## Ba2AsTaO6 (space group Fm-3m)
DFT (LDA) results
energy of formation: -2.8 eV per atom

## Sc2CoO (space group R-3m, rhombohedral)
r2SCAN+rVV10 results
energy of formation: -1.6 eV per atom

## Y3Ru4Sb (space group R-3m)
RPA@r2SCAN results
energy of formation: -0.4 eV per atom

## AlGa5Ba5 (space group P-6m2, hexagonal)
DFT-r2SCAN results
energy of formation: -0.4 eV per atom